compound & case & method & remark & peak cross-section of the O K-edge absorption (1st of 3 peaks) [Mb] & peak cross-section of the O K-edge absorption (2nd of 3 peaks) [Mb] & peak cross-section of the O K-edge absorption (3rd of 3 peaks) [Mb] \\
\hline
InGaZnO$_4$ in the amorphous state & O atom (neighbours Ga at 1.87 Å (which has 4 O), Zn at 1.90 Å (3 O), Zn at 1.99 Å (4 O), In at 2.36 Å (5 O); 2.94 Å from the defect) at an O vacancy (charge +2; the missing O was bonded to 1 Ga and 2 Zn; nearest metals Zn at 2.6 Å, Zn at 2.8 Å, Zn at 2.9 Å, Ga at 2.9 Å and Ga at 3.5 Å), 1 eV broadening, energy scale calibrated to ZnO's measured peak & LAK with a full core hole on r2SCAN geometries & not checked against measurements; a learned potential made the glass & 1.05 & 0.72 & 0.65 \\